Calculated properties

crystal  space group  case  functional  result
Sr2Ca2Bi2S  I4/mmm  -  PET-MAD-S 1.6 (machine-learned potential)  frequency of the lowest Γ-point optical mode (negative values denote imaginary frequencies) 51.75 cm-1
lanthanum titanium nickel germanide LaTiNi<sub>2</sub>Ge<sub>2</sub>  P-3m1, no. 164  (11-20) surface, 8.2 Å thick film  SevenNet-l3i5 (machine-learned potential)  E<sub>surf</sub> 1.19 J m⁻²